Calculated properties

crystal	symmetry	system	functional	remark	result
amorphous gallium-zinc oxide (5:1 Ga:Zn)	-	O atom (neighbours Ga at 1.82 Å (which has 4 O), Ga at 1.95 Å (4 O), Zn at 1.99 Å (4 O)), defect-free, melt-quenched sample 6, broadened by 1 eV, energy scale aligned to the experimental peak of ZnO	LAK with a full core hole on r2SCAN geometries	not checked against measurements; a learned potential made the glass	peak cross-section of the O K-edge absorption (1st of 4 peaks) 1.00 Mb; peak cross-section of the O K-edge absorption (2nd of 4 peaks) 0.76 Mb; peak cross-section of the O K-edge absorption (3rd of 4 peaks) 0.63 Mb; peak cross-section of the O K-edge absorption (4th of 4 peaks) 0.49 Mb
Nb4N3	I4/mmm	Mn migration by the vacancy mechanism, on Nb's site, paired with a vacancy of Nb	DFT (r2SCAN)	-	Bader charge of Mn (at the transition state) 0.83 e; magnetic moment of Mn (at the transition state) 3.39 μB; relaxation volume (at the transition state) -5.0 Å³; shortest Mn-N distance (at the transition state) 2.05 Å
monoclinic HfO2	P21/c	In on Hf's site next to interstitial Cu, charge +1, spin 1/2, about C1 symmetry, nucleus: In with 7 O at 2.11 to 2.38 Å and 1 Cu at 2.51 Å, part of the defect, 2.51 Å from the atom with the most spin	r2SCAN on HSE06 geometries	-	quadrupole coupling eQVzz/h of ¹¹⁵In -109 MHz; net spin on the atom (in its Voronoi cell) -0.003 electrons
Si-N bond breaking in silicon nitride (modeled by the cluster Si(NH2)(OH)2-NHSiH3) by an aqueous etchant of HF plus HCl	-	3 more waters included explicitly, 1 mol dm⁻³ etchant with its components already associated, proceeds associatively	ωB97M-V/C-PCM//B3LYP-D4	this method missed its lab check; in ωB97M-V/SMD it lies below a neighboring minimum, so is no barrier from that side	Gibbs energy of the second transition state relative to the separated reactants (H transfer, 25 °C) -55.1 kJ/mol